Computed values

When the reaction Mo(EtCp)2* + O* → Mo(EtCp)* + cyclo[C(CH2CH3)(O)CHCHCHCH]* on Mo(110) is calculated with optB88-vdW//rev-vdW-DF2 (remark: the same calculation in rev-vdW-DF2 missed its lab check; the saddle is only one stage's, and another may be higher; a lower path, on which other bonds change too, may exist; DFT didn't follow the whole path), the activation energy relative to the separately adsorbed reactants is 2.83 eV.